Calculated properties

Within HSE06 defect energies in mass action, Al-doped 4H-SiC (N_Al = 10^20.1 cm⁻³, T_growth = 1400 °C, anion share = 1) (remark: in holes, at the solubility limit) is found to have a log10 doping limit (cm⁻³) of 17.88.
as-grown Ge:Ga (Ga concentration 10^19.25 cm⁻³, growth at 800 °C) was studied in r2SCAN (remark: in holes, at the solubility limit), where its log10 doping limit (cm⁻³) equals 20.88.